First-principles data

monoclinic AsIn5Sb4 in No. 8 / HISS+SOC / calculated energy gap: 0.37 eV
In2AlGaSe4 in P1, +0.8% biaxial strain in the (001) plane / r²SCAN (remark: doubtful: this method may have relaxed the cell to another structure than the given one) / calculated energy gap: 0.99 eV
rhombohedral GaInSSe in No. 160, ε_biax = -1% in the (0001) plane / HSEsol / calculated energy gap: 1.61 eV
orthorhombic AlRuTa in No. 63 / HSE06 / calculated energy gap: 0.00 eV
tetragonal CuSn3Sr in No. 107, keeping the SrCuGe3 lattice / HSE06 / calculated energy gap: 0.00 eV
ZrRhPtAu in Pmmm / r2SCAN+SOC / calculated energy gap: 0.00 eV
TiSi2C3 in P3m1, -1% uniaxial strain along [0001] / B3PW91 / calculated energy gap: 2.45 eV
monoclinic Ge2HfO8Zr in No. 8, at 5 GPa / HSE06 / calculated energy gap: 5.74 eV
cubic AuCl3CsK3 in No. 221, ε_biax = -1.5% in the (111) plane / HSE06 / calculated energy gap: 4.47 eV
cubic NbVW2 in No. 216 / LDA / calculated energy gap: 0.00 eV
KC4N3 in P-1 / SCAN / calculated energy gap: 4.23 eV
rhombohedral C3GeSi10 in No. 160 / HSE06 / calculated energy gap: 0.00 eV
orthorhombic In2MoO8Te in No. 65 / HSE06 (remark: doubtful) / calculated energy gap: 1.35 eV
cubic AgRuSnZn in No. 216 / PBEsol / calculated energy gap: 0.00 eV
tetragonal LuRuSn in No. 129, keeping the LaRuSn lattice / rev-vdW-DF2 / calculated energy gap: 0.00 eV
tetragonal AlIn2PSb2 in No. 119, keeping the In2GaPSb2 lattice / LDA (remark: doubtful: the gap is so narrow that the bands may be crossed or inverted) / calculated energy gap: 0.06 eV
trigonal MoReS3Te in No. 156, at 3 GPa / HSE06+D3(BJ) / calculated energy gap: 0.00 eV
orthorhombic BaPdTe in No. 63 / r²SCAN / calculated energy gap: 0.27 eV
TiAlO3 in R-3, +1% biaxial strain in the (0001) plane / PBEsol+DMFT / calculated energy gap: 0.00 eV
B3 beryllium telluride, uniaxial [110] strain of -2.25%, laterally clamped / HSE06 / calculated energy gap: 2.46 eV; vs experimental value: unstrained BeTe (F-43m): band gap 2.8 eV
monoclinic FeS2Tl in No. 12 / AM05 (remark: not the ground state; doubtful) / calculated energy gap: 0.00 eV
trigonal sodium hexafluorostannate in No. 162 / LDA / calculated energy gap: 5.13 eV
tetragonal Al2BaIn2Sr in No. 99 / HSE12 / calculated energy gap: 0.00 eV
trigonal SSeTe2Zr2 in No. 156 / SOGGA11 / calculated energy gap: 0.00 eV
tetragonal germanium carbide in No. 136 / HSE06 / calculated energy gap: 3.03 eV
rhombohedral CN2OSr2 in No. 166 / r2SCAN50 / calculated energy gap: 7.65 eV
orthorhombic Al2GaGe2IrSc3 in No. 38 / rSCAN / calculated energy gap: 0.00 eV
orthorhombic Hg2PbSeTe3Zn in No. 25, keeping the ZnCdHg2SeTe3 lattice / HSE06 / calculated energy gap: 0.42 eV
orthorhombic yttrium sulfide in No. 70 / HSE06 / calculated energy gap: 2.64 eV; vs experimental value: Y2S3 (monoclinic, P21/m): band gap 2.58 eV
chalcopyrite copper gallium telluride, ε_[100] = +3%, uniaxial / LDA (remark: doubtful: the gap is so narrow that the bands may be crossed or inverted) / calculated energy gap: 0.11 eV; vs experimental value: unstrained CuGaTe2 (chalcopyrite, I-42d): band gap 1.23 eV
cubic Mg2Se4Si in No. 227, at 1.5 GPa / LDA / calculated energy gap: 0.18 eV
SnZnSe2 in Cm / HSE06 / calculated energy gap: 1.55 eV